Calculated properties

phonons alone in PBEsol, at 300 K gives OsPtO4 [Cmmm] a 300 K mean free path of conduction electrons of 2.2 nm.
DFT (r2SCAN) predicts that SnPb2Ca [P4/mmm] has a D_calc of 8.28 g cm⁻³, a decomposition energy (negative if stable) of 24 meV per atom, a cohesive energy of 3.13 eV per atom and a D(EF) of 0.22 per eV per atom.
r²SCAN+U gives MnNiPb2O6 [R3] a calculated smallest valence-to-conduction band separation at the same k-point of 0.85 eV.
DFT (r2SCAN) gives CuLa2 [Pnma] a D_calc of 6.33 g cm⁻³ and a cohesive energy of 4.00 eV per atom.
optB88-vdW gives Hg2SCN [C2/m] a D_calc of 6.75 g cm⁻³.
hybrid DFT (HSE06) predicts that CuDy3GeS7 [P6_3] (remark: 4f levels left out) has a calculated energy band gap of 2.9 eV.
r²SCAN+rVV10 gives CuAcSb2 [I4/mmm] a net magnetization of 0.0 μB/atom.
r²SCAN+rVV10 gives In2P2S6 [R3] an average electron effective mass of 0.61 m0.
r²SCAN+rVV10, from the optical spectrum gives Ti2VAu [P42/mmc] an intraband plasma energy ħω_p of 2.89 eV.
r²SCAN, of the electrons alone predicts that AcBiBr6 [P-6] has a birefringence Δn of 0.198 and an optical refractive index of 2.282.
r²SCAN+rVV10 gives Sn2GeBr6 [R-3m] a lowest Γ-point optical vibrational wavenumber of -52 cm^-1 and an ω_max(Γ) with LO–TO splitting of 191 cm^-1.
DFT (r2SCAN) predicts that Cs3Pb2F7 [Pnma] has a net magnetization of 0.0 μB/atom.
DFT (r2SCAN) predicts that sodium thioarsenate (Na3AsS4) [R3c] has a D_calc of 2.57 g cm⁻³ and a cohesive energy of 3.16 eV per atom.
r²SCAN+rVV10 gives Zn2MoO4F2 [C2] a formation energy of -2.2 eV per atom.
DFT (r2SCAN) predicts that KSnAs [P63mc] has a high-frequency dielectric constant ε∞ of 8.81, a lowest Γ-point optical vibrational wavenumber of 37 cm^-1 and an ω_max(Γ) with LO–TO splitting of 219 cm^-1.
linear response in PBEsol, with spin-orbit coupling predicts that Tc3Re [Pm-3m] has an electron-phonon coupling strength (SOC included) of 1.12.
perturbation theory (r²SCAN) predicts that zinc-blende CdTe [F-43m] (temperature: 300, bands: hse06, carriers: electrons, doping: 19) has an ε_inf specified in the AMSET settings of 7.5.
Boltzmann equation in PET-MAD, on a structure that the potential relaxed and DFT didn't predicts that YRbAs4O12 [P-31m] (temperature: 300) has a mean phonon thermal conductivity κph at room temperature from the Peierls-Boltzmann equation with a learned interatomic potential of 7.01 W/mK, a lattice thermal conductivity along the most conductive direction at room temperature from the Boltzmann transport equation with a machine-learned potential of 9.84 W/mK, a min. principal κL (300 K, BTE, MLIP) of 1.36 W/mK, an anisotropy factor κ_lat(max)/κ_lat(min) at room temperature from the BTE with MLIP force constants of 7.25, an average lattice thermal conductivity without isotope scattering at room temperature from the Boltzmann transport equation with a machine-learned interatomic potential of 7.06 W/mK and a mean ratio of phonon linewidth to phonon frequency at room temperature from the Boltzmann equation with MLIP force constants of 1.2 %.
r²SCAN+rVV10 gives ordered Sr0.5Ca0.5I0.5Cl1.5 [P2_1] a formation energy of -2.6 eV per atom.
DFT (r2SCAN) gives AuGe2Te3 [P-3m1] a V/N of 25 Å^3/atom.
DFT (r2SCAN) gives ZrNiSi3 [Cmmm] a D_calc of 5.20 g cm⁻³, a decomposition energy (negative if stable) of -1 meV per atom, a cohesive energy of 5.50 eV per atom and a D(EF) of 0.20 per eV per atom.
DFT (r2SCAN) gives MgRu2Si2 [I4/mmm] a maximum zone-center phonon frequency without the nonanalytic correction of 481 cm^-1, a min. optical phonon freq. of 130 cm^-1 and an RMS phonon frequency of 278 cm^-1.
DFT (r2SCAN) gives YLaO2Se [P3m1] a formation energy of -3.4 eV per atom.
DD-r²SCANH with spin-orbit coupling predicts that TiSrSiO5 [C2/c] has a DD-r²SCANH direct–fundamental gap difference Eg,dir − Eg of 0.09 eV.